DFT results

According to HSE06, CdSnSeTe in P4mm has a density of electronic states g(E) within roughly 0.2 eV on either side of the Fermi level of 0.119 states/eV per atom.
According to LDA, VCo2Si2 in I4/mmm has a density of electronic states g(E) within roughly 0.2 eV on either side of the Fermi level of 0.708 states/eV per atom.
At the PBEsol+SOC level, VYOSe2 in C2/m (10 GPa) shows a density of electronic states g(E) within roughly 0.2 eV on either side of the Fermi level of 0.710 states/eV per atom, a largest local magnetic moment (spin contribution) of 1.810 μB and a largest magnitude of the atomic orbital moment μ_L of 0.039 μB.
According to HISS+SOC, Hf4ON in Cmmm has a density of electronic states g(E) within roughly 0.2 eV on either side of the Fermi level of 0.303 states/eV per atom.
According to vdW-DF2, TiZr2NbN4 in Pmm2 (in the HfZr2TiN4 lattice) has a density of electronic states g(E) within roughly 0.2 eV on either side of the Fermi level of 0.396 states/eV per atom.
According to BEEF-vdW, Cu5Ti in Cmmm has a density of electronic states g(E) within roughly 0.2 eV on either side of the Fermi level of 0.827 states/eV per atom.
According to r2SCAN, Al3Cu2Ta in P4/mmm (in the TaCu2Zn3 lattice) has a density of electronic states g(E) within roughly 0.2 eV on either side of the Fermi level of 0.322 states/eV per atom, a Drude plasma energy ħω_p averaged over directions of 5.045 eV, an intraband plasma frequency ω_p (E ∥ ab) of 5.340 eV, a bare c-axis plasma frequency ω_p,c of 4.397 eV, an orientation-averaged ρλ product of 13.64 10⁻¹⁶ Ω m² and a (ρλ)_ab of 12.21 10⁻¹⁶ Ω m².
According to r2SCAN+D3(BJ), Ti2GeO in R3m has a density of electronic states g(E) within roughly 0.2 eV on either side of the Fermi level of 0.548 states/eV per atom and a Fermi-surface average of v_F of 2.889 10⁵ m/s.
According to PBEsol, MgMn4Nb in F-43m has a density of electronic states g(E) within roughly 0.2 eV on either side of the Fermi level of 1.286 states/eV per atom, a spin polarization near the Fermi level of 33.93 %, a G_H of 66.79 GPa, a Young's modulus E in the Hill approximation of 181.4 GPa, a C11 of 296.2 GPa and a C12 of 170.5 GPa.
At the PBEsol level, WGeSi in Cmmm shows a density of electronic states g(E) within roughly 0.2 eV on either side of the Fermi level of 0.178 states/eV per atom, a G_H of 174.7 GPa, a Young's modulus E in the Hill approximation of 411.1 GPa, a Drude plasma energy ħω_p averaged over directions of 2.831 eV, an orientation-averaged ρλ product of 42.37 10⁻¹⁶ Ω m² and a ν (Hill average) of 0.176.
At the r2SCAN+SOC level, CaAg2Ga3 in P6/mmm shows a density of electronic states g(E) within roughly 0.2 eV on either side of the Fermi level of 0.251 states/eV per atom.
According to HSE06, Sn7C in Pm (+5.4% shear strain between [001] and [010]) has a density of electronic states g(E) within roughly 0.2 eV on either side of the Fermi level of 0.138 states/eV per atom, a strain energy per atom of 7.309 meV/atom and a shearing stress (τ) of 1.477 GPa.